Computed values

DFT (r2SCAN) predicts that a tungsten dopant on an indium site next to a zinc vacancy in InGaZnO4 [P2/m, no. 10] (row-ordered Ga/Zn, charge state +1, at the In site coordinated by 6 O (2.17–2.23 Å)) (remark: such values missed their lab check, which had only other elements) has a Zn 2p initial-state CLS (binding-energy scale, perfect-crystal reference) of one atom at a distance of 2.9 Å from the defect centre of 0.53 eV, a Ga 2p initial-state CLS (binding-energy scale, perfect-crystal reference) of one atom at a distance of 2.9 Å from the defect centre of 0.49 eV, a Zn 2p initial-state CLS (binding-energy scale, perfect-crystal reference) of one atom at a distance of 4.3 Å from the defect centre of -0.05 eV, a Ga 2p initial-state CLS (binding-energy scale, perfect-crystal reference) of one atom at a distance of 4.4 Å from the defect centre of -0.19 eV and a Zn 2p initial-state CLS (binding-energy scale, perfect-crystal reference) of one atom at a distance of 4.4 Å from the defect centre of -0.17 eV. DFT (r2SCAN) gives Al on Zn's site in wurtzite ZnO [P63mc] (charge +1) (remark: such values missed their lab check, which had only other elements) an initial-state E_B(defective) − E_B(pristine) for Zn 2p, averaged over 12 atoms 3.2 Å from the defect center of 0.55 eV.